Simulation summary

formula; symmetry; functional; remark; E_mix (ref. CuAlO2 and CuScO2, both R-3m) [meV atom⁻¹]
Cu3Sc2AlO6; C2/m; r2SCAN-L; doubtful: it includes the strain energy of another functional's geometry; 30.94
Cu3ScAl2O6; C2/m; r2SCAN-L; doubtful: it includes the strain energy of another functional's geometry; 34.74